Calculated properties

1. Ru(0001)-(2×2) with 0.25 ML of O in hcp sites, I atom (bonded to Hf) of intact adsorbed HfI4, adsorbate coverage of 0.99 per nm²: r2SCAN on r2SCAN+rVV10 geometries (remark: partly dissociated, with a bond stretched by over 18%; a bond of the surface opens) I Bader charge (ground state) -0.54 e, I Bader charge (core-hole state, incl. hole charge) 0.03 e, extra electrons in the adsorbate's Bader volumes with the core hole relative to the ground state (overestimate of charge transfer) 0.81
2. hexagonal zinc oxide (space group P6$_{3}$mc), iodine replacing oxygen at the prismatic stacking fault on the (11$\bar{2}$0) plane, displacement vector 1/2[1$\bar{1}$01], charge state +1: r²SCAN net atomic charge of I from Bader analysis, site nearest the fault plane -0.44 e, shortest interatomic distance from I at the site adjacent to the fault plane (closest site) 2.586 Å, Bader charge on I in the bulk-like region far from the fault -0.40 e, shortest bond length of I in the bulk-like region away from the fault 2.582 Å
3. surface of dried amorphous SiO$_{2}$, with exposed Si atoms under strain and 1.4 free OH per square nanometre, I atom (bonded to Hf; one of 4 alike) of intact adsorbed HfI4, adsorbate coverage of 0.69 per nm²: r2SCAN on r2SCAN+rVV10 geometries (remark: one small patch, and a learned potential made the glass; the surface is metastable, as it has a lower form; at best metastable, as a reacted form is lower) I Bader charge (ground state) -0.47 e, I Bader charge (core-hole state, incl. hole charge) 0.14 e, extra electrons in the adsorbate's Bader volumes with the core hole relative to the ground state (overestimate of charge transfer) 0.09, highest minus lowest initial-state I 3d5/2 core-level shift (CLS) among like atoms 0.24 eV
4. gaseous trifluoroiodomethane (CF3I), I atom (bonded to C), isolated molecule: r2SCAN on r2SCAN+rVV10 geometries I Bader charge (ground state) 0.13 e, I Bader charge (core-hole state, incl. hole charge) 0.66 e